PBEsol (partly with r2SCAN force constants) + T-matrix and Boltzmann transport gives silicon-site tungsten in zincblende silicon carbide (defect conc. 1E20/cm³, zero charge, 2 unpaired e⁻, temp. 300 K, relaxation-time approx.) (remark: the same calculation in r2SCAN missed its lab check; leaves out scattering by the defect's spin or reorientation; from a small supercell, whose images affect the defect strongly; the force constants are rough; sensitive to a small gap between the defect's levels) a frequency at which the cumulative κL reaches 50% of its total of 5.9 THz and a cutoff phonon mean free path for 50% accumulation of κ_lat of 120 nm.
r2SCAN with a full core hole predicts that an O atom (neighbours Ga at 1.87 Å (which has 5 O), Ga at 1.92 Å (5 O), Ga at 2.06 Å (5 O), Ga at 2.14 Å (5 O)) in a-InGaZnO (In:Ga:Zn = 2:3:1) (quenched, defect-free, sample ID 3, 1 eV broadening applied, energy calibrant: measured ZnO peak) (remark: such values missed their lab check; a learned potential made the glass) has an oxygen K-edge XAS onset (0.25 Mb cross-section threshold) of 533.35 eV, an O K-edge absorption centroid position in the 528–548 eV window of 539.09 eV, an O K-edge XAS peak position (1st of 3 peaks) of 535.3 eV, an energy of the 2nd of 3 maxima in the oxygen K-edge X-ray absorption spectrum of 538.2 eV and an energy of the 3rd of 3 absorption maxima at the oxygen K edge of 541.3 eV.